Computed values

With r2SCAN meta-GGA, we obtain for In4B [No. 166] a magnetic moment of 0.00 μB per atom. With r2SCAN+U, we obtain for Lu4Cu4O9 [P21/m] a magnetic moment of 0.00 μB per atom.